Formula, Symmetry, Case, Method, Remark, Result
"W_Mo in freestanding 1L MoS2 (2H phase, biaxial strain ε = +2%)", -, -, r²SCAN+rVV10, not checked against measurements, formation energy when neutral (from bcc W and bcc Mo) 0.21 eV
Zr monomer at a close-packed step on Rh(100), -, -, GGA-PBEsol, -, energy at the step's foot relative to the terrace -0.526 eV
Si migration along a Σ3 [1-10](111) symmetric tilt boundary of bcc-W, -, -, r2SCAN meta-GGA, this method missed its lab check, segregation energy from its most stable site in bulk W (negative if bound) -1.65 eV
a-InGaZnO4 slab with a surface OH concentration of 6.9 per nm², -, "reaction OH* + EtOH → OEt* + H2O (surface group's replacement), 1.16 nm² surface cell", HSE06-D3(BJ)//r²SCAN+rVV10, one patch of a glass that a learned potential made, "calculated gap of the thin slab with its surface states (before the step) 3.01 eV; highest occupied level of the slab (before the step, relative to vacuum) -6.69 eV; lowest unoccupied level of the slab (before the step, relative to vacuum) -3.68 eV; calculated gap of the thin slab with its surface states (at the transition state) 2.98 eV; calculated gap of the thin slab with its surface states (after the step, with any gaseous product gone) 2.97 eV; highest occupied level of the slab (after the step, with any gaseous product gone, relative to vacuum) -6.24 eV"
4-atom In cluster on the bare GaAs(110) surface, -, lowest in energy among the flat-lying isomers, r²SCAN+rVV10, the flat form isn't level, shortest In-In distance within the cluster 2.99 Å; shortest distance to a surface Ga atom 2.79 Å; net Bader charge on the cluster 1.16 e; net Hirshfeld spin moment on the cluster 0.0 μB; adhesion energy against the free cluster frozen in this shape (positive if bound) 5.27 eV
"SiMe3(NMe2) adsorbed on bare tetragonal SrTiO3(001), TiO2-ended", -, "coverage 0.83 per nm², reacted: split into SiC4H12N (on O and Ti) and CH3 (on Ti), 1 Si-C bond opened", RPBE-D3//r²SCAN+rVV10, not checked against measurements; the real surface's reconstruction is left out; other products may be lower, reactive adsorption energy from the gas (negative if exothermic) -1.58 eV
BN, F-43m, "C on N's site next to interstitial H, charge -1, spin 1/2, about Cs symmetry, nucleus: B with 1 H at 1.39 Å, 2 N at 1.51 Å and 1 C at 1.52 Å, with the most spin", HSE06 hybrid DFT, this charge is never the stable one, quadrupole coupling eQVzz/h of ¹¹B -1.22 MHz; field-gradient asymmetry η 0.02; net spin on the atom (in its Voronoi cell) 0.348 electrons; net s spin on the atom (in its PAW sphere) 0.023 electrons; net p spin on the atom (in its PAW sphere) 0.274 electrons
Ga-Zn-O in the amorphous phase (Ga:Zn at. ratio 5:1), -, "O atom (bonded to 3 Ga; 2.55 Å from the defect) at interstitial H (charge -1; as H on metal; nearest metals Ga at 1.6 Å, Ga at 1.6 Å, Ga at 2.9 Å, Ga at 3.0 Å and Ga at 3.3 Å)", r2SCAN meta-GGA, such values missed their lab check; a learned potential made the glass; usually not the lowest form at this charge, quadrupole coupling C_Q of ¹⁷O 6.59 MHz; field-gradient asymmetry η 0.43
Pb substituting for Al at the Σ7 (321)[-111] symmetric tilt grain boundary in fcc Al, -, "one Pb atom per 0.30 nm² of boundary, pulled along its normal at 0 K with the lateral lattice held, 52-site bicrystal 4.9 Å across at its narrowest with boundaries 14 Å apart, strain counted from the clean bicrystal's length, tension positive", r2SCAN meta-GGA, "a rearranged structure's, as it has already given way in part", normal stress (at 9% strain) 3.1 GPa; normal stress (at 12% strain) 5.1 GPa; normal stress (at 15% strain) 6.3 GPa; normal stress (at 15.75% strain) 4.6 GPa; normal stress (at 16.5% strain) 4.8 GPa; normal stress (at 18% strain) 5.1 GPa
first transition state in the aqueous cleavage of the Ge-N bond of GeF3-NH2 (a cluster model of the oxidised surface of a nitride of Ge) by OH⁻, -, "3 further explicit waters, etchant at 1 mol/L, associative path; at this point: Ge-O forms and H transfer", B3LYP-D4/C-PCM, -, Ge-N distance (bond to the leaving group) 1.779 Å; magnitude of the imaginary frequency 53 cm-1; Ge-O distance (forming bond) 3.386 Å; angle between the forming bond and the bond to the leaving group 83 degrees
diffusion of the Mo vacancy along the coincidence interface of tetragonal MoSi2(110) with Si-terminated 3C-SiC(111), -, "4:9 surface unit cells, twist angle 0.1°, in-plane strain in SiC of -2% and -2.3%", GGA-PBEsol, the same calculation in r2SCAN missed its lab check; an idealized interface, "migration barrier (along [-111]) 3.71 eV; migration barrier (in the plane, perpendicular to [-111]) 3.71 eV; migration barrier in the easiest direction minus the bulk's -1.92 eV; migration barrier in the easiest direction minus the bulk's, plus the segregation energy -3.26 eV"
Ga on Hf's site near the interface of amorphous HfO2 on amorphous InGaZnO4, -, "1.7 Å into the amorphous HfO2 from interface 2, at a site bonded to 6 O", HSE06 hybrid DFT, one site in one model; this method missed its lab check, isotropic O-17 hyperfine coupling of the atom with the most spin (charge state 0) -76.3 MHz